Computed values

a single Au adatom on Cu(100) | transition-state theory on RPBE with r2SCAN+rVV10's prefactor (remark: the same calculation in r2SCAN+rVV10 missed its lab check on barriers) | hopping rate per path in the easiest direction at 25 °C: 27000 s⁻¹ | hopping rate per path in the easiest direction at 100 °C: 1e+06 s⁻¹ | hopping rate per path in the easiest direction at 250 °C: 6.6e+07 s⁻¹ | hopping rate per path in the easiest direction at 400 °C: 6.6e+08 s⁻¹